{"compound": "Zr2Rh3Zn", "space_group": "P-3m1", "method": "r²SCAN", "mean Bader atomic volume of zirconium [Å3]": 12.6, "mean Bader atomic volume of rhodium [Å3]": 19.8, "mean Bader atomic volume of zinc [Å3]": 12.9}